DFT results

compound  case  theory  remark  result
H-covered 4H-SiC(000-1) with bilayer steps  reaction CH4(g) + H* → CH3* + H2(g) (exchange with a surface group; the two bonds swap partners) at a surface Si atom at a step's edge, 2.62 nm² cell  r²SCAN+rVV10  -  C-Si internuclear distance across the new bond in the optimized product structure 1.89 Å
AlN(10-10) fully covered with Al-NH2 and N-H groups (one NH2 per top Al, one H per top N)  surface N atom (bonded to H and Al, and to Hf of the adsorbate; 0.1 Å above the adsorbate-free surface's top heavy atom) beside the adsorbed product of the step N-H* + N-Hf(NH2)3* → (N)2Hf(NH2)2* + NH3 (earlier: HfCl4 binds at N-H and loses Cl as HCl, then NH3 replaces the grafted group's Cl with NH2, releasing HCl (three times)), 1.08 nm⁻² coverage  r²SCAN+rVV10  the product may have lower forms  bond length d(N-H) 1.01 Å; bond length d(N-Al) 1.82 Å; distance from surface N to the bonded Hf atom of the adsorbate 2.05 Å
amorphous InGaZnO4 (cooled at 270 K/ps)  O atom (neighbours Ga at 1.84 Å (which has 4 O), Ga at 1.92 Å (4 O), In at 2.24 Å (5 O), In at 2.46 Å (6 O); 3.13 Å from the defect) at an O vacancy (charge +2; the missing O was bonded to 1 In, 1 Ga and 1 Zn; nearest metals Zn at 1.7 Å, In at 2.1 Å, Ga at 2.9 Å, Zn at 3.2 Å and Zn at 3.5 Å)  HSE06 on r²SCAN geometries  such values missed their lab check; a learned potential made the glass; includes a lasting rearrangement of the glass  nuclear quadrupole coupling constant C_Q of ¹⁷O -3.34 MHz; quadrupole asymmetry parameter η 0.49
amorphous mixed oxide of indium, gallium and zinc in the atomic proportions 1:1:4  O atom (bonded to 4 Zn; 3.43 Å from the defect) at an O vacancy holding one H (charge +1; as H on metal; the missing O was bonded to 1 Ga and 2 Zn; nearest metals Ga at 1.7 Å, Zn at 1.9 Å, Zn at 2.9 Å, Ga at 3.4 Å and Zn at 3.4 Å)  HSE06 on r²SCAN geometries  such values missed their lab check; a learned potential made the glass  nuclear quadrupole coupling constant C_Q of ¹⁷O -2.30 MHz
gaseous FeH2(CO)  name: carbonyldihydridoiron  B2GP-PLYP-D3(BJ)//ωB97X-D3(BJ)  not checked against measurements; spin-contaminated  anion vertical detachment energy 1.80 eV
ScBr3 adsorbed on the (010) surface of ScSi with mixed Sc/Si termination (lattice parameters c < a < b)  -  RPBE//rev-vdW-DF2  the same calculation in rev-vdW-DF2 missed its lab check on binding energies; the program warned about an electronic state  Gibbs adsorption energy within the harmonic approximation at 200 °C and 10 Pa -1.44 eV; Gibbs adsorption energy within the harmonic approximation at 300 °C and 10 Pa -1.17 eV; Gibbs adsorption energy within the harmonic approximation at 400 °C and 10 Pa -0.89 eV
SiOCH, modeled as methylated amorphous SiO2 with 2.8 Si-CH3 and 1.4 OH per nm²  reaction C4H10O3P* + H2 → BuPO3H2 + H* at a full inhibitor layer of butylphosphonic acid (bound by BuPO3H2 + OH* → PC4H10O3* + H2O; 0.7 per nm²), 10 Pa gas pressure, 1.45 nm² cell  transition-state theory on r²SCAN+rVV10  this method missed its lab check on layers' densities and losses; one patch of a glass that a learned potential made; the slab may have a lower form  Arrhenius activation energy of the surface reaction starting from the adsorbed state at 250 °C 1.63 eV; log10 of the pre-exponential factor for the reaction from the adsorbed state in s⁻¹ at 250 °C 10.4; log10 k_fwd (k_fwd in s⁻¹, adsorbed reactant) at 250 °C -5.3; log kb (base 10, backward reaction, s⁻¹) at 250 °C 7.1; Arrhenius activation energy for product desorption into the gas phase at 250 °C 0.57 eV; log10 A (s⁻¹) for desorption of the gaseous product at 250 °C 18.2
amorphous TiO2 with 4.1 OH per nm²  reaction Ru(dmbd)(CO)3 → Ru(dmbd)(CO)2* + CO (Ru(dmbd)(CO)3 = tricarbonyl(2,3-dimethylbutadiene)ruthenium), 1.46 nm² cell, gas at 10 Pa  transition-state theory on optB88-vdW//r²SCAN+rVV10  r2SCAN+rVV10 missed its lab check on sticking probabilities; one patch of a glass that a learned potential made; with estimated vibrations  log10 of net reaction events per site per second at 150 °C, disregarding competing reactions -8.4; log10 of net reaction events per site per second at 250 °C, disregarding competing reactions -7.0; log10 of net reaction events per site per second at 350 °C, disregarding competing reactions -6.1; log10 of net reaction events per site per second at 450 °C, disregarding competing reactions -5.4